DFT results

Si₃H₈* → SiH₃SiH₂SiH₂* + H* on Co/Si-terminated CoSi(100); harmonic transition-state theory on r²SCAN+rVV10//rev-vdW-DF2 (remark: the same calculation in rev-vdW-DF2 missed its lab check on barriers; it probably has a faster way to split; no saddle was found on the path; the slab's lower magnetic state isn't used); log10 of the reactive sticking probability at 300 °C: 0.0
missing O atom near the interface of amorphous SiO₂ with amorphous InGaZnO₄, 2.2 Å into the amorphous InGaZnO4 from interface 2, total charge +1, reaction: H in the O vacancy → the vacancy + H on a nearby anion; r2SCAN meta-GGA (remark: one path at one site in one model; the products have a lower arrangement; only H's modes are counted; not checked against measurements); forward-barrier shift from zero-point motion with hydrogen: -0.060 eV; zero-point energy contribution to the forward reaction barrier for deuterium: -0.043 eV; ΔE_ZPE,rev (H): -0.183 eV; zero-point energy correction to the reverse barrier for deuterium: -0.129 eV; ZPE correction to ΔE_rxn with ordinary hydrogen (protium): 0.123 eV; reaction ZPE change, products minus reactants, with D: 0.087 eV
oxygen vacancy (V_O) with adjacent lanthanum-for-hafnium substitution (2 La for 2 Hf) near the interface of amorphous In₂O₃ with amorphous HfO₂, 0.0 Å from interface 1 on the amorphous HfO₂ side; HSE06 hybrid DFT (remark: one site in one model; the defect moves or rebonds away from this site); total spin magnetization in charge state +2: 0.00 μ_B
C₂H₂* → CHC* + H* on Al/Co-terminated CoAl(110); r²SCAN+rVV10//rev-vdW-DF2 (remark: the same calculation in rev-vdW-DF2 missed its lab check; the slab's lower magnetic state isn't used); ETS − EIS, with the adsorbed reactant as initial state: 1.26 eV; ETS − E(gas-phase reactant): -2.22 eV
SiMe3(NHSiMe3) adsorbed on a free sheet of graphene, molecularly adsorbed at 0.77 per nm²; r²SCAN+rVV10; E_def,surf: 0.00 eV; adsorbate contribution to the deformation energy: 0.04 eV; interaction energy of adsorbate and substrate frozen in their adsorbed geometries: -0.55 eV; nonlocal dispersion component of E_ads: -0.39 eV
methylated amorphous SiO₂ with 2.8 × 10¹⁴ Si-CH₃/cm² and 1.4 × 10¹⁴ OH/cm² (SiOCH model), reaction O-H* + HfCp2Me2 → O-Hf(C5H5)2Me* + CH4 (HfCp2Me2 = bis(cyclopentadienyl)dimethylhafnium), surface cell area 1.45 nm², p = 10 Pa; transition-state theory on HSE06-D3(BJ)//r²SCAN+rVV10 (remark: not checked against measurements; one patch of a glass that a learned potential made; the slab may have a lower form); Ea for desorption of the gaseous product (Arrhenius, 250 °C): 0.07 eV; log10[k_des(product) (s⁻¹)] at 250 °C: 11.8
surface reaction CH₂CHOH_ads → CH₂COH_ads + H_ads on single-crystal Rh(111); rev-vdW-DF2 (remark: this method missed its lab check); ETS − EIS, with the adsorbed reactant as initial state: 0.42 eV; ETS − E(gas-phase reactant): -0.91 eV
formation of SiH₂I and SiH₃I from SiH₂I₂ and SiH₃ via gas-phase abstraction; ωB97M-V//ωB97X-D3(BJ); molar reaction enthalpy ΔrH at T = 298 K: -8.4 kJ/mol; reaction Gibbs free energy (T = 100 °C, p = 1 bar): -12.6 kJ/mol; reaction Gibbs free energy (T = 200 °C, p = 1 bar): -13.9 kJ/mol; reaction Gibbs free energy (T = 300 °C, p = 1 bar): -15.2 kJ/mol; reaction Gibbs free energy (T = 400 °C, p = 1 bar): -16.6 kJ/mol
the gas-phase dissociation ClO2 → ClO + O; r²SCAN-D4//ωB97X-D3(BJ) (remark: not checked against measurements); energy required to break the bond at T = 0 K: 2.83 eV
CH₃CCH(a) → CH₂CCH(a) + H(a) on the Al-terminated (001) face of θ-CuAl₂; harmonic transition-state theory on r²SCAN+rVV10//rev-vdW-DF2 (remark: the same calculation in rev-vdW-DF2 missed its lab check on barriers); log10 of the forward rate constant in s⁻¹ at 200 °C: -0.5; log10 of the forward rate constant in s⁻¹ at 300 °C: 1.7; log10 of the forward rate constant in s⁻¹ at 400 °C: 3.3; log10 kb (s⁻¹ per site, unit coverages) at 300 °C: 4.7; log10 of the reactive sticking probability at 300 °C: 0.0
gas-phase reaction PMe2(iBu) → PMe2 + iBu; r²SCAN-D4//PBE0-D3(BJ); bond dissociation enthalpy at 298 K: 269.8 kJ/mol
P-doped amorphous SiO2 (PSG) with eight Si atoms for every P atom (simulation cell Si₃₂P₄O₇₄), reaction P-O + H2O → P-OH + H-O of one molecule with one P-O bond, single site picked for low TS energy, d(P–O) = 1.56 Å, attacked P coordination 4 O, leaving O coordination 1 P + 1 Si, ∠P–O–Si = 153°; r²SCAN+rVV10 (remark: barely checked against measurements; the glass is a bond-switching model; other bonds change too; probably about 0.2 eV too low, to judge by coupled cluster on molecules; the highest of 2 saddles; the H passes by way of another atom; a higher saddle may lie on the way); E(TS) − E(free molecule) − E(empty glass): 0.78 eV; activation energy relative to the molecule's lowest-energy state next to the bond: 1.36 eV
gas-phase dissociative ionization e⁻ + TiCl3(NHMe) → TiCl3⁺ + NHMe + 2 e⁻; PBE0-D3(BJ)//ωB97X-D3(BJ) (remark: not checked against measurements); thermochemical threshold at 0 K: 12.11 eV
tetragonal BaTiO₃ in P4mm, H dopant on an O site (H_O), substitution at the 1b Wyckoff site, 2-fold coordinated by titanium, mean distance 2.05 Å, chemical potentials set to those of the pure elements; HSE06 hybrid DFT (remark: the perfect host is probably unstable at 0 K; not checked against measurements); defect formation energy at mid-gap: 2.67 eV; equilibrium charge state for a mid-gap Fermi level: 1 e; formation energy E_f of the defect with charge +1 for a Fermi level at the top of the valence band: 0.99 eV; formation energy E_f of the defect with charge 0 for a Fermi level at the top of the valence band: 4.09 eV
SiH₂CH₃* → SiHCH₃* + H* on the Si-terminated NiSi₂(111) surface; rev-vdW-DF2; r(Si···H) of the scissile bond in the transition structure: 1.58 angstrom; rigid-slab imaginary frequency at the first-order saddle point, given as a positive number: 184 cm⁻¹; net Bader charge of the adsorbate at the transition state: 0.07 e; ΔE_ZPE‡ for the forward reaction: -0.05 eV
Pd₅Ga₃ in Pbam, at the r2SCAN equilibrium geometry, lattice constants ordered c < a < b; HSE06 + Boltzmann transport with a constant mean free path (remark: the same calculation in r2SCAN missed its lab check; a component's sign depends on the scattering that is assumed); 295 K ordinary Hall coeff. (low field, B along a, − for electrons, + for holes): -2.33 ×10⁻¹⁰ m³/C; ordinary Hall coefficient for B ∥ b and ωcτ ≪ 1 at 295 K (RH < 0 for electrons): -4.09 ×10⁻¹⁰ m³/C; RH (ordinary, B → 0, B ∥ c, T = 295 K, negative if electron-like): -3.65 ×10⁻¹⁰ m³/C; direction-averaged initial slope dρ_H/dB of the ordinary Hall resistivity at 295 K (negative if electron-like): -3.36 ×10⁻¹⁰ m³/C
bare Co(0001) versus methylated amorphous SiO₂ (SiOCH model) with 2.8 Si-CH₃ per nm² and 1.4 OH per nm², initial uptake of tricarbonyl(2,3-dimethylbutadiene)ruthenium with no inhibitor, precursor gas at 10 Pa; transition-state theory on optB88-vdW//r²SCAN+rVV10 (no better than guessing on published processes) (remark: r2SCAN+rVV10 missed its lab check on sticking probabilities; first steps on ideal surfaces, not a film's selectivity; one patch of a glass that a learned potential made; the slab may have a lower form; this approach missed its lab check on selectivity; uptake on Co(0001) may be too high; uptake on SiOCH may be too low); log10 of the relative uptake rate on Co(0001) versus SiOCH at 150 °C: 10.5
Pt₂Si in I4/mmm, randomly distributed Si_Pt substitutional defects, Pt-site fraction 9%, overall site fraction 6.1/100, no phonons, direction-averaged; LDA + Kubo-Greenwood on PBEsol geometries (remark: not checked against measurements; over 15% unsure, as the sampled cells differ; spin-orbit coupling, which is left out, would probably raise it; even the perfect host changes shape in PBEsol, so it may not keep this structure; many defects may have changed form on relaxing; a cell changed shape, which a film might not allow); ρ_res: 70.3 μΩ·cm; ρ_res/c (c = defect concentration): 12 μΩ cm per % of sites
In-Ga-Zn oxide (amorphous, 5:1:6 metal atomic ratio), Ga atom (neighbours O at 1.83, 1.89 and 1.89 Å; H at 1.62 Å; nearest metal Zn at 3.13 Å; 1.62 Å from the defect) at an O vacancy holding one H (charge -1; as H on metal; the missing O was bonded to 1 In, 1 Ga and 1 Zn; nearest metals Ga at 1.8 Å, Zn at 2.1 Å, In at 2.7 Å, In at 3.0 Å and Zn at 3.0 Å); r2SCAN meta-GGA (remark: such values missed their lab check; a learned potential made the glass; it may ionize in a larger cell; metals trap two of the electrons, and in HSE06 such forms are almost never as stable as charge +1; includes a lasting rearrangement of the glass; the sign means little, as η is near 1); nuclear quadrupole coupling constant C_Q of ⁷¹Ga: 17.8 MHz; η (EFG): 0.98
surface reaction Al(CH₃)F_ads → Al(CH₃)_ads + F_ads on single-crystal Ru(0001); harmonic transition-state theory on optB88-vdW//rev-vdW-DF2 (remark: the same calculation in rev-vdW-DF2 missed its lab check on barriers); log10 of the forward rate constant in s⁻¹ at 200 °C: 2.5; log10 of the forward rate constant in s⁻¹ at 300 °C: 4.4; log10 of the forward rate constant in s⁻¹ at 400 °C: 5.7; log10 kb (s⁻¹ per site, unit coverages) at 300 °C: 11.8
clean Si0.75Ge0.25(001)-2×1, band of the Si-H stretch of SiH3 bonded to Si (one mode per cell) at the reacting site after the step SiH4(g) → SiH3* + H* (at the two atoms of one dimer (bare Si and bare Si)), cell area 2.4 nm²; DFT (PBEsol) (remark: the product may have lower forms); mean bond length ⟨r⟩ of the stretching bonds: 1.500 angstrom
Sn at the coincidence interface of Cu(111) with O-terminated α-quartz SiO2(0001), one solute atom per 0.66 nm², matched at 4:1 surface cells, rotated by 0°, SiO2 strained by 2.8% and 2.8%; DFT (PBEsol) (remark: the same calculation in r2SCAN missed its lab check; an idealized interface, with no sites tried inside the SiO2; the conductor would break within itself first; the bare oxygen-rich face may have a lower form); free-surface minus interface segregation energy per solute atom (Rice-Wang, negative = embrittling), with the solute on the Cu fracture surface: -1.06 eV
tetragonal (P42/nmc) ZrO₂:Ba with Ba at a cation-site fraction of 6.25% and compensating V_O at an O-site fraction of 3.12%, epitaxially strained to the (111) plane of the polar phase at +2% biaxial strain, in its own lowest-energy orientation, single Zr₃₀Ba₂O₆₂ SQS; r²SCAN+rVV10 (remark: not checked against measurements; the tetragonal cell is distorted, and is tetragonal only on average); pseudocubic short-axis length: 5.161 angstrom; intermediate pseudocubic lattice constant: 5.177 angstrom; max(apc, bpc, cpc): 5.250 angstrom
gaseous W(NtBu)(NMe2)2⁺, doublet, cation of: (tert-butylimido)bis(dimethylamido)tungsten; ωB97X-D3(BJ); stockholder (Hirshfeld) charge on W: 0.71 e; NtBu Hirshfeld charge: 0.02 e; Hirshfeld charge on each NMe2 ligand: 0.13 e; unpaired spin population on tungsten from Hirshfeld analysis: 1.05; Hirshfeld spin population of the tert-butylimido group: -0.02; ρ_spin(Hirshfeld) per NMe₂ ligand: -0.01